r²SCAN ΔSCF on HSE06 geometries predicts that an N atom (bonded to 3 Si at 1.69 to 1.83 Å; 3.5 Å from the defect's centre; 0.3 Å into the Si from the interface) at an N vacancy (charge +1; 3.2 Å into the amorphous Si2N2O from the interface) in a stack of Si2N2O/Si(001) (remark: atoms' shifts narrowly missed their lab check; one small model of the interface; includes this model's interface dipole) has a ΔBE(N 1s) vs. the interior mean of defect-free amorphous Si2N2O of 0.63 eV. r²SCAN on r²SCAN+rVV10 geometries predicts that the reaction Si-O + H2 → Si-H + H-O of one molecule with one Si-O bond in Hf2Si2O5N2 with an amorphous structure (at one 1.66 Å bond picked as typical, with the attacked Si bonded to 2 O and 2 N, and the leaving O to 1 Si and 2 Hf at angles of 92° and 97° to the bond) (remark: the same calculation in r2SCAN+rVV10 missed its lab check on reaction energies; a learned potential made the glass; other bonds change too; the search is unsure in glasses with a metal) has a ΔE_rxn (vs. free molecule + empty glass, negative = favourable) of 1.98 eV. DFT-r2SCAN gives polar orthorhombic (Pca21) ZrO2 with In on 6.25% of the cation sites and compensating vacancies on 1.56% of the O sites ((001) film at -2% biaxial strain, one quasi-random Zr30In2O63 cell, uniform polarization reversal with oxygen crossing the cation planes, through Pbcm) (remark: not checked against measurements) a ferroelectric switching energy barrier of 140.0 meV per formula unit, an energy of the switched state relative to the initial state, with the dopant sites unchanged of 9.8 meV per formula unit and a spontaneous polarisation along c, taken as half the switched charge of 66.6 μC/cm². rev-vdW-DF2 predicts that AlHCl2 on the (101) face of Al/Cu-terminated θ-CuAl2 (remark: this method missed its lab check on binding energies) has a Gibbs adsorption energy within the harmonic approximation at 200 °C and 10 Pa of -0.15 eV, a Gibbs adsorption energy within the harmonic approximation at 300 °C and 10 Pa of 0.11 eV and a Gibbs adsorption energy within the harmonic approximation at 400 °C and 10 Pa of 0.36 eV. DFT-r2SCAN predicts that the Ru-Ti complex formed by replacing two Cu atoms with one Ru and one Ti in Cu [No. 225] (108-site supercell, 3.61 Å apart, on lattice sites 3.57 Å apart, sharing 4 host neighbours) has a shortest Ti-Cu interatomic distance of 2.56 Å and an offset Δr(Ti) from the lattice site of 0.02 Å. ωB97X-D3(BJ) predicts that the transition state for protolytic elimination of CH4 from Al(CH3)2Cl + HN(CH3)2 to form Al(N(CH3)2)(CH3)Cl in the gas phase (singlet path) has an interatomic distance R(Al-C) of the cleaving bond of 2.16 Å, an Al-C Mayer bond order (breaking bond) of 0.60, an interatomic distance R(H-N) of the cleaving bond of 1.38 Å, a H-N Mayer bond order (breaking bond) of 0.32, a forming Al–N bond length of 1.89 Å and a MBO(Al···N) for the bond being formed of 0.70. rev-vdW-DF2 predicts that the band of the skeletal bend at N bonded to two C, Hf and Si (mixed with the skeletal bend at Si bonded to N and three Si; Hf-N stretch of N bonded to two C, Hf and Si; one mode per cell) at the reacting site after the step HfCp(NMe2)3 → Hf(C5H5)(NMe2)2* + NMe2* on bare Si(100), with buckled dimers (p(2×2)) (1.2 nm² cell) (remark: the product may have lower forms) has a wave number (harmonic) of 473 cm^-1. HSE06 ΔSCF on r²SCAN+rVV10 geometries predicts that a surface Hf atom (bonded to 4 O, and to 2 O of the adsorbate; 0.9 Å below the adsorbate-free surface's top heavy atom) beside intact adsorbed RuO4 on bare (001) surface of monoclinic HfO2 (coverage 0.95 per nm²) (remark: its lab check passed, but had no case like this; the surface is metastable, as it has a lower form; its calibration, in a metal, may not carry over; a bond of the surface opens; less sure for a transition metal in a compound) has a Hf 4f7/2 binding energy (referenced to the vacuum level of the adsorbate-free surface, calibrated to one measured line) of 22.05 eV. DFT-r2SCAN gives an O atom (bonded to 2 In and 2 Zn; 3.53 Å from the defect) at an O vacancy holding one H (charge +1; as H on metal; the missing O was bonded to 2 Ga and 1 Zn; nearest metals Ga at 1.7 Å, Zn at 2.1 Å, Ga at 2.8 Å, Zn at 2.9 Å and In at 3.4 Å) in non-crystalline In–Ga–Zn oxide with [In]:[Ga]:[Zn] = 2:1:2 (remark: such values missed their lab check; a learned potential made the glass; includes a lasting rearrangement of the glass) a ¹⁷O C_Q of 4.01 MHz and a η (EFG) of 0.63. DFT-r2SCAN predicts that an In atom (bonded to 6 O at 2.10 to 2.34 Å) in amorphous indium-gallium oxide (1:1 In:Ga) (defect-free, quenched sample 7) (remark: such values missed their lab check, which had only other elements; a learned potential made the glass; the sign means little, as η is near 1) has a ¹¹⁵In C_Q of -151 MHz and a η (EFG) of 0.96. PBEsol (partly with r²SCAN force constants) + T-matrix and Boltzmann transport gives a zinc interstitial defect (Zn_i) in cubic GaAs (charge +1, 1 unpaired electron, no free-carrier scattering, 1e20 defects/cm³) (remark: the same calculation in r2SCAN missed its lab check on dopants that give free carriers; the defect's scattering is probably a little low; leaves out scattering by the defect's spin or reorientation; from a small supercell, whose images affect the defect strongly) a κ_L (300 K, massless defect, IFC perturbation only) of 25.9 W/(m·K). r²SCAN+rVV10 predicts that one NH3 molecule in As2Se3 with an amorphous structure (at one cell's bottleneck, centred 2.09 Å from the nearest atom of the undisturbed glass, closest contact N to As 2.48 Å) (remark: not checked against measurements; a learned potential made the glass; a lower path may be missing; counted from a lower form of the glass) has a diffusion activation energy E_D (maximum along the most favourable pathway through the glass, measured from the most stable site) of 0.73 eV. r²SCAN+rVV10 gives a Ti atom (in C12H30N3Ti; bonded to 3 N, and to O of the surface) of the adsorbed product of the step O-H* + Ti(NEt2)4 → O-Ti(NEt2)3* + HNEt2 on anatase TiO2(001) hydroxylated to 4.7 terminal OH groups/nm² (coverage 0.78 per nm²) (remark: the real surface's full reconstruction is left out; the product may have lower forms) a length of the shortest titanium–nitrogen bond of 1.88 Å, a maximum Ti–N bond length of 1.89 Å, an interatomic distance of the Ti-O bond (adsorbate to substrate) of 1.97 Å and a height above the topmost non-hydrogen atom of the adsorbate-free surface of 2.0 Å. DFT-r2SCAN gives a Ga atom (bonded to 5 O; 2.59 Å from the defect) at interstitial H (charge -1; as a hydroxyl; nearest metals Ga at 2.4 Å, Ga at 2.5 Å, Ga at 2.6 Å, Ga at 2.6 Å and Ga at 2.9 Å) in amorphous Ga2O3 (remark: such values missed their lab check; a learned potential made the glass; metals trap two of the electrons; includes a lasting rearrangement of the glass) a gallium-71 quadrupolar coupling C_Q of 23.4 MHz and a η (EFG) of 0.18. B3LYP-D4/C-PCM predicts that the first activated complex in the rupture of the Si–N linkage of SiF3-N(CH3)2 (cluster representing SiCN) by H2O with the participation of H3PO4 in the aqueous phase (3 further explicit waters, etchant at 1 mol/L, associative path; at this point: Si-O forms and H transfer) has a Si–N(leaving group) distance of 1.745 Å, a magnitude of the imaginary wavenumber of 880 cm^-1, a forming Si–O bond distance of 2.836 Å and an angle of the bond being formed to the leaving-group bond of 79 degrees. ωB97M-V/C-PCM//B3LYP-D4 predicts that Si-Si bond oxidation by CH3CO3H with HF in aqueous solution, SiH(SiH3)F-SiH3 cluster model of silicon (3 further explicit waters, etchant at 1 mol/L, its parts already together, multistep oxidation) (remark: this method missed its lab check) has an activation free energy at 25 °C (largest rise from the reactants or any earlier minimum) of 92.4 kJ mol⁻¹ and a log10 of the per-bond transition state theory rate in s⁻¹ at 25 °C with 1 M preformed etchant complex of -3.4.